Computed values

Q: What does r2SCAN+rVV10 give for Re2Pt2Se5Te3 (space group P3m1)?
A: The net magnetization is 0.3 μB/atom.

Q: What does HSE06 give for Y2MnNi4As3 (space group P-4m2)?
A: The net magnetization is 0.5 μB/atom.